First-principles data

| Formula | Symmetry | Case | Functional | Remark | Result |
|---|---|---|---|---|---|
| hydroxylated monoclinic HfO2(001), with 7.6 bridging OH per nm² | - | surface O atom (bonded to 2 Hf, and to N of the adsorbate; accepting an H bond from O; 0.2 Å below the adsorbate-free surface's top heavy atom) beside reacted NF3 (split into NO (with O from the slab, on O) and 3 × F (on Hf)), coverage 0.95 per nm² | PBEsol ΔSCF on r2SCAN+rVV10 geometries | its lab check passed, but had no case like this; other products may be lower; less sure, as electrons probably drifted into a level that the hole pulls down | O 1s BE (vs. E$_{vac}$ of the adsorbate-free surface, one-point calibration to experiment) 536.82 eV; ΔBE(O 1s) vs. the substrate peak 1.42 eV |
| amorphous Ga-Zn mixed oxide with a molar Ga-to-Zn ratio of 1:1 | - | Ga atom (bonded to 4 O; 3.41 Å from the defect) at interstitial H (charge -1; as H on metal; nearest metals Zn at 1.6 Å, Zn at 1.6 Å, Ga at 2.7 Å, Ga at 3.0 Å and Ga at 3.4 Å) | LAK on r2SCAN geometries | such values missed their lab check; a learned potential made the glass; usually not the lowest form at this charge; includes a lasting rearrangement of the glass; the sign means little, as η is near 1 | C_Q (e²qQ/h) of ⁷¹Ga -5.6 MHz |
| the aqueous oxidation of the Ge-Ge bond of Ge(OH)3-GeH3 (a cluster model of germanium) by H2O2 with HF | - | 3 further explicit waters, etchant at 1 mol/L, its parts already together, multistep oxidation | r2SCAN-D4/SMD//B3LYP-D4 | this method missed its lab check; B3LYP-D4 and ωB97M-V disagree, so the saddle may be misplaced; ωB97M-V's barriers for Ge and SiGe are far above those from measured etch rates | largest free energy barrier at 25 °C measured from the reactants or any preceding minimum 88.0 kJ mol⁻¹; decadic logarithm of the Eyring–Polanyi rate per bond in s⁻¹ at 25 °C with the pre-formed etchant complex at 1 mol dm⁻³ -2.6 |
| palladium silicide (Pd$_2$Si) | P$\bar{6}$2m | Zr diffusion via vacancies, on Pd's site, paired with a vacancy of Pd | RPBE on r2SCAN geometries | not checked against measurements; the whole cell distorts, so it may depend on the cell's size | impurity–vacancy binding energy (positive if attractive) 0.09 eV |
| a bilayer of PtSSe (S-Pt-Se from the bottom) on SnS2 in AbC CaB stacking | - | sites lettered from the bottom, anions in capitals, strained to a common lattice | optB86b-vdW | not checked against measurements | electrostatic potential of the top vacuum region relative to the bottom one 649.5 mV |
| SiH3Cl adsorbed on Si-terminated CoSi2(111) precovered with 4.0 (Cp) per nm² | - | 1.49 nm² cell | r2SCAN+rVV10//rev-vdW-DF2 | the same calculation in rev-vdW-DF2 missed its lab check on clean surfaces; the layer has a lower arrangement that the search missed | adsorption energy E$_{ads}$ (negative = bound) -0.41 eV |
| regular Si-Si bond near the SiO$_2$/Si$_{0.75}$Ge$_{0.25}$(001) interface with Si$_{0.75}$Ge$_{0.25}$ strained to Si | - | 1.5 Å into the Si0.75Ge0.25 from interface 1, total charge 0, reaction: Si-Si + HF → Si-F + H-Si | r²SCAN | one path at one site in one model; not checked against measurements | E$_a$ (forward) 0.11 eV; reverse reaction barrier 1.81 eV; reaction energy -1.70 eV |
| (111)-oriented polar orthorhombic Hf$_{0.5}$Zr$_{0.5}$O$_2$ (space group Pca2_1) between short-circuited (0001)-oriented ruthenium electrodes | - | 6 cation planes thick, ordered alloy, hcp Ru strained to fit the film, abrupt single-domain model, polarization counted from cubic fluorite, with Mo in place of all the outermost cations and 1 O added for each outermost cation at its top interface, at the bottom electrode | spin-polarized r2SCAN+rVV10 on geometries relaxed without spin | the same calculation in r2SCAN+rVV10 missed its lab check; rough, as the potential in the film isn't linear; includes any change in the interface's bonding | Φ$_n$(P away from electrode) − Φ$_n$(P toward electrode) -0.12 eV |